{"compound": "IrGa2", "space_group": "P-62m", "system": "(10-10) surface, 12.3 Å film", "method": "HISS", "DOS near E_F (about ±0.2 eV) [states/eV per atom]": 0.307}
{"compound": "intermetallic MgInSnBi", "system": "(110)-oriented film, thickness: approx. 7 Å, indexing: ordered cell", "method": "GGA-PBEsol", "DOS near E_F (about ±0.2 eV) [states/eV per atom]": 0.566}
{"compound": "intermetallic RuPtNi2 (100)", "space_group": "I-4m2", "system": "slab thickness = 3.6 Å", "method": "GGA-PBEsol", "DOS near E_F (about ±0.2 eV) [states/eV per atom]": 1.742, "spin polarization P close to the Fermi level [%]": -7.01, "largest atomic spin magnetic moment [Bohr magnetons]": 0.543}
{"compound": "Mg5Sb (magnesium antimonide)", "space_group": "Cmmm", "system": "(100) surface plane, slab thickness = 4.4 Å", "method": "GGA-PBEsol", "DOS near E_F (about ±0.2 eV) [states/eV per atom]": 0.534}
{"compound": "MnHgSe2 (manganese mercury selenide)", "space_group": "R-3m", "system": "(11-20) surface plane, slab thickness = 6.7 Å", "method": "HSE", "DOS near E_F (about ±0.2 eV) [states/eV per atom]": 0.184, "spin polarization P close to the Fermi level [%]": 77.85, "largest atomic spin magnetic moment [Bohr magnetons]": 3.988}
{"compound": "Hf2GeN (11-20)", "space_group": "P63/mmc", "system": "slab thickness = 4.8 Å", "method": "HSE", "DOS near E_F (about ±0.2 eV) [states/eV per atom]": 0.324}
{"compound": "intermetallic Mn2Ni4Zn3", "space_group": "C2/m", "method": "HSEsol", "DOS near E_F (about ±0.2 eV) [states/eV per atom]": 0.304, "spin polarization P close to the Fermi level [%]": -24.49, "largest atomic spin magnetic moment [Bohr magnetons]": 3.966}
{"compound": "Ru2O5 (ruthenium oxide)", "space_group": "C2/m", "system": "(001) surface plane, slab thickness = 9.7 Å", "method": "r²SCAN", "DOS near E_F (about ±0.2 eV) [states/eV per atom]": 0.632}
{"compound": "La2Rh2In", "space_group": "P4/mbm", "system": "(100) surface, 11.4 Å film", "method": "MS-B86bl", "DOS near E_F (about ±0.2 eV) [states/eV per atom]": 0.572}
{"compound": "Heusler HfNi2Al (110)", "space_group": "Fm-3m", "system": "slab thickness = 6.4 Å", "method": "TM", "DOS near E_F (about ±0.2 eV) [states/eV per atom]": 0.558}
{"compound": "intermetallic Ba4CaAg (110)", "space_group": "P4/mmm", "system": "slab thickness = 8.7 Å", "method": "GGA-PBEsol", "DOS near E_F (about ±0.2 eV) [states/eV per atom]": 1.431}
{"compound": "Mn2Fe3Ni2", "space_group": "C2/m", "method": "GGA-PBEsol", "remark": "not the ground state; doubtful", "DOS near E_F (about ±0.2 eV) [states/eV per atom]": 1.382, "spin polarization P close to the Fermi level [%]": 0.13, "largest atomic spin magnetic moment [Bohr magnetons]": 1.310}